anatase TiO2 with 1 Er for Ti and 1 F for O in 16 formula units, lowest arrangement found, stress-free, space group Pm, the ideal anatase cell's axes a ≤ b
functional: PBEsol on r2SCAN+rVV10 geometries
remark: not checked against measurements
mean Z*aa(Ti): 6.30 e
⟨Z*bb⟩ of Ti: 6.43 e
site-averaged BEC of Ti along c: 5.60 e
mean Z*aa(Er): 3.72 e
⟨Z*bb⟩ of Er: 4.53 e
site-averaged BEC of Er along c: 4.20 e

rutile TiO2 with 1 Ti replaced by In and 1 O by Cl in a supercell of 16 formula units, most stable ordering identified (Cm), optimized at zero stress, undistorted rutile axes labeled so that a ≤ b
functional: PBEsol on r2SCAN+rVV10 geometries
remark: not checked against measurements; the rutile cell can't hold a distortion that may lower it
mean Z*aa(Ti): 5.76 e
⟨Z*bb⟩ of Ti: 5.71 e
site-averaged BEC of Ti along c: 7.19 e
mean Z*aa(In): 3.92 e
⟨Z*bb⟩ of In: 3.93 e
site-averaged BEC of In along c: 4.12 e

Pb-alloyed RP Sr5Ti4O13 (4 Sr → Pb per 2 f.u.), lowest-energy arrangement found, stress-free, space group P-1, axes of the ideal Ruddlesden-Popper cell with a ≤ b
functional: PBEsol on r2SCAN+rVV10 geometries
remark: not checked against measurements
mean Z*aa(Ti): 6.84 e
⟨Z*bb⟩ of Ti: 6.12 e
site-averaged BEC of Ti along c: 6.89 e
mean Z*aa(O): -3.28 e
⟨Z*bb⟩ of O: -2.94 e
site-averaged BEC of O along c: -3.25 e